## α-alumina, Cl–C defect pair (Cl_O–C_Al), charge +1, spin 1/2, about C1 symmetry, nucleus: Al with 6 O at 1.83 to 1.97 Å, 2.71 Å from the atom with the most spin
PBEsol on HSE06 geometries results
remark: the isotropic part lacks core polarization
isotropic ²⁷Al hyperfine coupling a: 45.3 MHz
axial ²⁷Al hyperfine coupling b (A∥ = a + 2b): 2.57 MHz

## wurtzite aluminum nitride, Mg–Li defect pair (Mg_Al–Li_Al), charge 0, spin 3/2, about Cs symmetry, nucleus: Al with 4 N at 1.87 to 1.89 Å, 5.0 Å from the atom with the most spin, mean of 2 alike
HSE06 results
remark: the isotropic part lacks core polarization
isotropic ²⁷Al hyperfine coupling a: -9.25 MHz
axial ²⁷Al hyperfine coupling b (A∥ = a + 2b): 0.39 MHz